Calculated properties

OH- and NH-terminated β-Si3N4(0001) (6.0 OH/nm², 6.0 NH/nm²), reaction O-[C4H12NSi]* + MoO2Cl2 → O-MoOCl2(O[C4H12NSi])* at a full inhibitor layer of bis(dimethylamino)dimethylsilane (bound by SiMe2(NMe2)2 + H* → SiC4H12N* + C2H7N; 2.0 per nm²), lateral cell area 1.50 nm², under 10 Pa of gas by transition-state theory on rev-vdW-DF2//r2SCAN+rVV10 (remark: not checked against measurements; from a constrained structure, not a true saddle; the slab has a lower form; with estimated vibrations) → common logarithm of the net per-site reaction rate in s⁻¹ at 250 °C, competition from other reactions ignored -19.6, common logarithm of the net per-site reaction rate in s⁻¹ at 400 °C, competition from other reactions ignored -15.6, common logarithm of the net per-site reaction rate in s⁻¹ at 550 °C, competition from other reactions ignored -13.0
a-SiO2 (4.1 OH/nm²), reaction O-H* + MoCl5 → O-MoCl4* + HCl at a full inhibitor layer of acetic acid (bound by AcOH + OH* → C2H3O2* + H2O; 3.4 per nm²), less one molecule per cell,, lateral cell area 1.45 nm², under 10 Pa of gas by transition-state theory on r2SCAN+rVV10 (remark: not checked against measurements; one patch of a glass that a learned potential made; the slab has a lower form; with estimated vibrations) → common logarithm of the net per-site reaction rate in s⁻¹ at 250 °C, competition from other reactions ignored -2.3, common logarithm of the net per-site reaction rate in s⁻¹ at 400 °C, competition from other reactions ignored -1.9, common logarithm of the net per-site reaction rate in s⁻¹ at 550 °C, competition from other reactions ignored -1.7